Computed values

Task: estimate the r2SCAN linear response result for vanadium monoxide (Pmmn, #59).
Answer: magnon velocity from linear response 93.0 km s⁻¹

Task: estimate the r2SCAN linear response result for MnNaAs (Pnma, #62).
Answer: magnon velocity from linear response 30.8 km s⁻¹

Q: What does r2SCAN linear response give for NiAs-type VTe (P63/mmc)?
A: The magnon velocity from linear response is 56.6 km s⁻¹.